TlCaPS4 (space group P2_1/m, #11) by r2SCAN + SOC -> valence spin splitting 0.00 meV, valence spin splitting coefficient α 0.00 eV Å, conduction spin splitting 0.00 meV, conduction spin splitting coefficient α 0.00 eV Å
Cs2ZnP2Se6 (space group P-1) by r2SCAN + SOC -> valence spin splitting 0.00 meV, valence spin splitting coefficient α 0.00 eV Å, conduction spin splitting 0.00 meV, conduction spin splitting coefficient α 0.00 eV Å
Zr3GeO8 (space group I-42m, #121) by r2SCAN + SOC -> valence spin splitting 0.00 meV, conduction spin splitting 0.00 meV
Na2Al2SiS6 (space group Cc) by r2SCAN + SOC -> valence spin splitting 1 meV, conduction spin splitting 0.00 meV
SbF5 (space group C2/c) by r2SCAN + SOC -> valence spin splitting 0.00 meV, valence spin splitting coefficient α 0.00 eV Å, conduction spin splitting 0.00 meV, conduction spin splitting coefficient α 0.00 eV Å
FrK3H4 (space group I4/mmm, #139) by r2SCAN + SOC -> valence spin splitting 0.00 meV, valence spin splitting coefficient α 0.00 eV Å, conduction spin splitting 0.00 meV, conduction spin splitting coefficient α 0.00 eV Å
TlBa2LaSe4 (space group P2/m, #10) by r2SCAN + SOC -> valence spin splitting 0.00 meV, valence spin splitting coefficient α 0.00 eV Å, conduction spin splitting 0.00 meV, conduction spin splitting coefficient α 0.00 eV Å
ZnCl2·3H2O (space group P-1, #2) by r2SCAN + SOC -> valence spin splitting 0.00 meV, valence spin splitting coefficient α 0.00 eV Å, conduction spin splitting 0.00 meV, conduction spin splitting coefficient α 0.00 eV Å
Sr11(CN2)2N6 (space group P4_2/mnm, #136) by r2SCAN + SOC -> valence spin splitting 0.00 meV, valence spin splitting coefficient α 0.00 eV Å, conduction spin splitting 0.00 meV, conduction spin splitting coefficient α 0.00 eV Å
Cs2NaTlI4 (space group P2/m) by r2SCAN + SOC -> valence spin splitting 0.00 meV, valence spin splitting coefficient α 0.00 eV Å, conduction spin splitting 0.00 meV, conduction spin splitting coefficient α 0.00 eV Å
Y2CrO6 (space group C2/c, #15) by r2SCAN + SOC -> valence spin splitting 0.00 meV, valence spin splitting coefficient α 0.00 eV Å, conduction spin splitting 0.00 meV, conduction spin splitting coefficient α 0.00 eV Å
LiYbAlCl6 (space group P-31c) by r2SCAN + SOC -> valence spin splitting 0.00 meV, valence spin splitting coefficient α 0.00 eV Å, conduction spin splitting 0.00 meV, conduction spin splitting coefficient α 0.00 eV Å
KAgZn2Cl6 (space group C2/c, #15) by r2SCAN + SOC -> valence spin splitting 0.00 meV, valence spin splitting coefficient α 0.00 eV Å, conduction spin splitting 0.00 meV, conduction spin splitting coefficient α 0.00 eV Å
CsSr2PaS5 (space group Immm, #71) by r2SCAN + SOC -> valence spin splitting 0.00 meV, valence spin splitting coefficient α 0.00 eV Å, conduction spin splitting 0.00 meV, conduction spin splitting coefficient α 0.00 eV Å
SrAg2TiS4 (space group I222, #23) by r2SCAN + SOC -> valence spin splitting 0.00 meV, valence spin splitting coefficient α 0.18 eV Å, conduction spin splitting 0.00 meV, conduction spin splitting coefficient α 0.15 eV Å
C6H10Cl2N4 (space group P2_1/c, #14) by r2SCAN + SOC -> valence spin splitting 0.00 meV, valence spin splitting coefficient α 0.00 eV Å, conduction spin splitting 0.00 meV, conduction spin splitting coefficient α 0.00 eV Å